DFT results

Crystal	Symmetry	Case	Functional	Remark	d_min(Li–N), q = +4 [Å]	Li off-site displacement, q = +4 [Å]
GaAl7N8	Cm	Li on Al's site, an ordered alloy, on the 2a site with 4 N neighbours at a mean 1.90 Å	DFT-r2SCAN	this charge state isn't settled	1.89	1.73